Computed values

When trigonal Co3PtNi2 [P3m1, no. 156] is calculated with WC, the magnetic moment per atom is 1.12 μB/atom. When a (110)-oriented surface of orthorhombic SnPtS2Te2 [Imm2, no. 44] (thickness t = 10.8 Å) is calculated with HSE06, the valence band maximum below the vacuum level is 5.45 eV. When a (110)-oriented surface of tetragonal CeC2 [I4/mmm, no. 139] (thickness t = 10.5 Å) is calculated with MACE-MPA-0 (machine-learned potential), the surface energy per unit area is 0.83 J/m^2. We ran r2SCAN on a (11-20)-oriented surface of rhombohedral Ti2In2N [R-3m, no. 166] (thickness t = 7.8 Å) and found that its work function Φ is 3.67 eV. When hexagonal CsMnBr3 [P6_3/mmc, no. 194] is calculated with PBEsol (remark: not the ground state), the magnetic moment per atom is 1.00 μB/atom. When Sn4Cd3HgSe8 [R3m] is calculated with rev-vdW-DF2, the formation energy per atom is -0.28 eV per atom. We ran LDA on Hf substituting for Ti in Ti2WGe2 [P4/mbm] (1 in 12) and found that its mean density of states in a window of roughly ±0.4 eV centred on EF is 0.457 states/eV per atom. We ran HSE06 on a (11-20)-oriented surface of trigonal ordered Mg0.5Zn0.5S [P3m1, no. 156] (thickness t = 7.8 Å) and found that its calculated bandgap is 4.10 eV. When a (100)-oriented surface of tetragonal HfRuNiSi2 [I-4m2, no. 119] (thickness t = 3.8 Å) is calculated with PBEsol, the surface energy per unit area is 2.24 J/m^2. We ran r2SCAN on a (110)-oriented surface of tetragonal VSnO4 [I4_1md, no. 109] (thickness t = 9.2 Å) and found that its average nearest-neighbor distance is 1.886 angstrom, its film thickness (nucleus to nucleus) is 8.834 angstrom and its shortest nearest-neighbor distance is 1.736 angstrom. When tetragonal TiNb2Sn [P4_2/mmc, no. 131] is calculated with MS1 (remark: doubtful: the average over energy may be far from the value at the Fermi level itself, and can even change the other way), the mean density of states in a window of roughly ±0.4 eV centred on EF is 1.177 states/eV per atom. We ran v2-sregTM on substitutional aluminum on the boron site in tetragonal Ni2B [I4/mcm, no. 140] (Al doping level: 12.5%) and found that its mean density of states in a window of roughly ±0.4 eV centred on EF is 0.675 states/eV per atom. We ran MACE-MPA-0 (machine-learned potential) on the (10-10) surface of Sc2HfB6 [P6/mmm] (4.7 Å film) and found that its surface energy per unit area is 2.64 J/m^2. We ran PBEsol on monoclinic Sc5SiSe4S [C2/m, no. 12] and found that its average volume per atom is 20.8 Å3/atom. We ran PET-MAD-S 1.6 (machine-learned potential) on rhombohedral HgZn4S2Te3 [R3m, no. 160] and found that its average volume per atom is 26.0 Å3/atom. When a neutral tin self-interstitial in trigonal Sn2GeS3Se3 [P3m1, no. 156] (36-site supercell, all Δμ = 0 relative to the elemental phases) is calculated with rVV10 (remark: doubtful), the E_f is -0.85 eV. We ran PBEsol on substitutional bismuth on the sulfur site (site 2 of 3) in orthorhombic ordered Hg0.25Zn0.75S [Pmn2_1, no. 31] (on 1 of 16 sublattice sites) (remark: doubtful) and found that its calculated widest DOS gap near the Fermi level EF is 0.464 eV. When orthorhombic Fr3KBr4 [Cmmm, no. 65] is calculated with PET-MAD-S 1.6+D3(BJ) (machine-learned potential) (remark: doubtful: it relaxed to a cell whose proportions differ from the given one's by over 8%), the average volume per atom is 46.3 Å3/atom. We ran PET-MAD-S 1.6 (machine-learned potential) on a (111)-oriented surface of L12 TaRh3 (thickness t = 8.9 Å) and found that its surface energy per unit area is 2.59 J/m^2. We ran LDA on monoclinic Ga3Al2N2SbP2 [Cm, no. 8] (remark: doubtful: it includes the strain energy of another functional's geometry) and found that its formation energy per atom is -0.49 eV per atom. We ran r2SCAN on substitutional arsenic on the silicon site in tetragonal GeSiC [I-4m2, no. 119] (on 1 of 10 sublattice sites) and found that its mean density of states in a window of roughly ±0.4 eV centred on EF is 0.128 states/eV per atom. We ran TM on a neutral missing gold atom (site 1 of 4) in tetragonal Pt2PdAu9 [P4/mmm, no. 123] (supercell of 24 atoms) and found that its mean density of states in a window of roughly ±0.4 eV centred on EF is 0.484 states/eV per atom. When substitutional iron on the rhodium site in cubic NbRhCu4 [F-43m, no. 216] (on 1 of 4 sublattice sites) is calculated with r2SCAN, the substitution energy E_sub is 1.61 eV. We ran r2SCAN on tetragonal Hf3Cu5 [P4/mmm, no. 123] and found that its lattice constant a is 3.227 angstrom, its lattice parameter c is 11.71 angstrom, its mass per unit volume is 11.62 g cm⁻³, its average nearest-neighbor distance is 2.665 angstrom and its mean Hf–neighbor distance (9 nearest neighbors) is 2.755 angstrom. We ran PBEsol on monoclinic MgRuGa2 [P2_1/c, no. 14] and found that its mean density of states in a window of roughly ±0.4 eV centred on EF is 0.425 states/eV per atom. We ran LDA on the (110) surface of K2Li2SnTe4 [Fmm2] (17.3 Å film) and found that its calculated Eg^dir is 1.102 eV. We ran PBEsol on triclinic Li4Al2Ga2Te5Se3 [P1, no. 1] and found that its mass per unit volume is 4.226 g cm⁻³, its average nearest-neighbor distance is 2.515 angstrom, its lattice constant a is 7.120 angstrom, its b-axis lattice constant is 7.168 angstrom, its lattice parameter c is 8.729 angstrom and its mean Te–neighbor distance (4 nearest neighbors) is 2.672 angstrom. When a neutral indium-on-silver antisite (site 3 of 8) in trigonal AuAg8In3 [P3m1, no. 156] (48-site supercell, all Δμ = 0 relative to the elemental phases) is calculated with SevenNet-0 (machine-learned potential), the E_f is -0.42 eV. We ran PBEsol on a neutral missing silicon atom in hexagonal Mo2CSi [P-6m2, no. 187] (supercell of 36 atoms) and found that its mean density of states in a window of roughly ±0.4 eV centred on EF is 0.557 states/eV per atom. We ran PBEsol on orthorhombic Li2SrPH [Cmcm, no. 63] and found that its average electron effective mass is 0.77 mₑ. When orthorhombic W4Mn3Cr5Ge2Si2 [Fmm2, no. 42] is calculated with LDA, the magnetic moment per atom is 0.22 μB/atom. We ran PBEsol on rhombohedral V2GaC [R3m, no. 160] and found that its mean density of states in a window of roughly ±0.2 eV centred on EF is 0.521 states/eV per atom and its ⟨vF⟩ is 3.237 10⁵ m/s.